1. cubic SrAu₄Sb in F4̄3m, cubic, Mössbauer hyperfine parameters of 197Au: r2SCAN meta-GGA electric quadrupole splitting at the gold nucleus -2.64 mm/s, V_zz at the Au nucleus -24.9 ×10²¹ V/m², electric field gradient asymmetry η at the gold nucleus 0.00
2. ScIr4B4 in P42/nmc, 193Ir Mössbauer spectrum: r2SCAN meta-GGA electric quadrupole splitting at the iridium nucleus -1.71 mm/s, V_zz at the Ir nucleus -9.69 ×10²¹ V/m², electric field gradient asymmetry η at the iridium nucleus 0.97
3. Sc2Mg2Ag2AuTl in P-4m2, 197Au Mössbauer spectrum: r2SCAN meta-GGA electric quadrupole splitting at the gold nucleus -0.09 mm/s, V_zz at the Au nucleus -0.81 ×10²¹ V/m², electric field gradient asymmetry η at the gold nucleus 0.00
4. orthorhombic ScRuIrIn in Pmmm, orthorhombic, Mössbauer hyperfine parameters of 193Ir: r2SCAN meta-GGA electric quadrupole splitting at the iridium nucleus -2.44 mm/s, V_zz at the Ir nucleus -13.9 ×10²¹ V/m², electric field gradient asymmetry η at the iridium nucleus 0.94
5. CaAu2Zn2Ga in P-3m1, 197Au Mössbauer spectrum: r2SCAN meta-GGA electric quadrupole splitting at the gold nucleus 1.77 mm/s, V_zz at the Au nucleus 16.7 ×10²¹ V/m², electric field gradient asymmetry η at the gold nucleus 0.00
6. Sc6Rh5Ir in Cmmm, 193Ir Mössbauer spectrum: r2SCAN meta-GGA electric quadrupole splitting at the iridium nucleus -0.06 mm/s, V_zz at the Ir nucleus -0.39 ×10²¹ V/m², electric field gradient asymmetry η at the iridium nucleus 0.04
7. tetragonal IrCu₃ in P4/nmm, tetragonal, Mössbauer hyperfine parameters of 193Ir: r2SCAN meta-GGA electric quadrupole splitting at the iridium nucleus 0.10 mm/s, V_zz at the Ir nucleus 0.68 ×10²¹ V/m², electric field gradient asymmetry η at the iridium nucleus 0.00
8. rhombohedral HfZrAuC in R3m, rhombohedral, Mössbauer hyperfine parameters of 197Au: r2SCAN meta-GGA electric quadrupole splitting at the gold nucleus -3.51 mm/s, V_zz at the Au nucleus -33.1 ×10²¹ V/m², electric field gradient asymmetry η at the gold nucleus 0.00
9. BaMnIrO6 in P312, 193Ir Mössbauer spectrum: r2SCAN meta-GGA electric quadrupole splitting at the iridium nucleus 1.56 mm/s, V_zz at the Ir nucleus 10.1 ×10²¹ V/m², electric field gradient asymmetry η at the iridium nucleus 0.00
10. hexagonal V₄CuAuC₂ in P6̄m2, hexagonal, Mössbauer hyperfine parameters of 197Au: r2SCAN meta-GGA electric quadrupole splitting at the gold nucleus -1.98 mm/s, V_zz at the Au nucleus -18.7 ×10²¹ V/m², electric field gradient asymmetry η at the gold nucleus 0.00
11. Ag2AuBr6 in P21/c, 197Au Mössbauer spectrum: r2SCAN+rVV10 electric quadrupole splitting at the gold nucleus -0.59 mm/s, V_zz at the Au nucleus -5.36 ×10²¹ V/m², electric field gradient asymmetry η at the gold nucleus 0.47
12. CaRhIr in Imma, 193Ir Mössbauer spectrum: r2SCAN meta-GGA electric quadrupole splitting at the iridium nucleus -1.69 mm/s, V_zz at the Ir nucleus -10.8 ×10²¹ V/m², electric field gradient asymmetry η at the iridium nucleus 0.29
13. monoclinic AuIrBr₄ in C2/c, monoclinic, Mössbauer hyperfine parameters of 193Ir: r2SCAN+rVV10 electric quadrupole splitting at the iridium nucleus 0.81 mm/s, V_zz at the Ir nucleus 5.28 ×10²¹ V/m², electric field gradient asymmetry η at the iridium nucleus 0.01
14. rhombohedral MgAuAl₄Ge₂ in R3̄m, rhombohedral, Mössbauer hyperfine parameters of 197Au: r2SCAN meta-GGA electric quadrupole splitting at the gold nucleus -0.38 mm/s, V_zz at the Au nucleus -3.62 ×10²¹ V/m², electric field gradient asymmetry η at the gold nucleus 0.00
15. Li8AuCd3 in Cm, 197Au Mössbauer spectrum: r2SCAN meta-GGA electric quadrupole splitting at the gold nucleus 0.89 mm/s, V_zz at the Au nucleus 7.99 ×10²¹ V/m², electric field gradient asymmetry η at the gold nucleus 0.56
16. tetragonal Sr₂Cu₃AuSb₄ in P4̄m2, tetragonal, Mössbauer hyperfine parameters of 197Au: r2SCAN meta-GGA electric quadrupole splitting at the gold nucleus -0.47 mm/s, V_zz at the Au nucleus -4.45 ×10²¹ V/m², electric field gradient asymmetry η at the gold nucleus 0.00
17. ZrAuZn in Immm, 197Au Mössbauer spectrum: r2SCAN meta-GGA electric quadrupole splitting at the gold nucleus 2.87 mm/s, V_zz at the Au nucleus 27.1 ×10²¹ V/m², electric field gradient asymmetry η at the gold nucleus 0.01
18. NbIrAuZn in P4mm, 197Au Mössbauer spectrum: r2SCAN meta-GGA electric quadrupole splitting at the gold nucleus -0.77 mm/s, V_zz at the Au nucleus -7.23 ×10²¹ V/m², electric field gradient asymmetry η at the gold nucleus 0.00
19. orthorhombic Cu₆AuGa₂ in Immm, orthorhombic, Mössbauer hyperfine parameters of 197Au: r2SCAN meta-GGA electric quadrupole splitting at the gold nucleus 2.13 mm/s, V_zz at the Au nucleus 20.0 ×10²¹ V/m², electric field gradient asymmetry η at the gold nucleus 0.21
20. monoclinic SrAuSn in C2/m, monoclinic, Mössbauer hyperfine parameters of 197Au: r2SCAN meta-GGA electric quadrupole splitting at the gold nucleus 1.79 mm/s, V_zz at the Au nucleus 16.6 ×10²¹ V/m², electric field gradient asymmetry η at the gold nucleus 0.32
21. IrSbTe in P21/c, 193Ir Mössbauer spectrum: r2SCAN meta-GGA electric quadrupole splitting at the iridium nucleus -1.17 mm/s, V_zz at the Ir nucleus -6.93 ×10²¹ V/m², electric field gradient asymmetry η at the iridium nucleus 0.77
22. monoclinic Pd₄AuBi₂ in C2/m, monoclinic, Mössbauer hyperfine parameters of 197Au: r2SCAN meta-GGA electric quadrupole splitting at the gold nucleus 1.20 mm/s, V_zz at the Au nucleus 10.0 ×10²¹ V/m², electric field gradient asymmetry η at the gold nucleus 0.92
23. orthorhombic Sr₂Rh₂Ir in Immm, orthorhombic, Mössbauer hyperfine parameters of 193Ir: r2SCAN meta-GGA electric quadrupole splitting at the iridium nucleus 2.86 mm/s, V_zz at the Ir nucleus 17.9 ×10²¹ V/m², electric field gradient asymmetry η at the iridium nucleus 0.49
24. triclinic Pd₅Ag₂Au₂ in P1̄, triclinic, Mössbauer hyperfine parameters of 197Au: r2SCAN meta-GGA electric quadrupole splitting at the gold nucleus -0.22 mm/s, V_zz at the Au nucleus -1.92 ×10²¹ V/m², electric field gradient asymmetry η at the gold nucleus 0.67